First-principles data

amorphous InGaZnO4 of low density (5.53 g/cm³), O atom (bonded to 1 Ga and 3 Zn; 3.80 Å from the defect) at an O vacancy (charge 0; the missing O was bonded to 1 In, 1 Ga and 1 Zn; nearest metals Zn at 2.2 Å, In at 2.2 Å, Ga at 2.6 Å, Zn at 3.2 Å and Zn at 3.3 Å) by HSE06 on r2SCAN geometries (remark: such values missed their lab check; a learned potential made the glass; it may ionize in a larger cell) => C_Q (e²qQ/h) of ¹⁷O 1.59 MHz